First-principles data

According to HSE06+D3(BJ), C4H10N2O4 (P212121) (remark: without LO-TO splitting) has a highest phonon wavenumber at q = 0 (without LO–TO splitting) of 3641 1/cm.
According to MS2, Ti4FeRh (P4/mmm) has a R(589 nm) of 60.70 %, a RI at 589 nm of 3.881, an extinction coefficient at 589 nm of 3.959, a RI at 193 nm of 0.836 and an extinction coefficient at 193 nm of 2.374.